formula, system, theory, remark, "energy to release F to an interstitial site 7.0 Å into amorphous InGaZnO4, Fermi level at the VBM of amorphous InGaZnO4 [eV]"
an O vacancy with added F near the interface of amorphous SiO2 on amorphous InGaZnO4 (model 2), 6.4 Å into the amorphous InGaZnO4 from interface 2, HSE06, one site in one model; includes a wider rearrangement of the stack; a lower structure may be missing; not checked against measurements, 1.05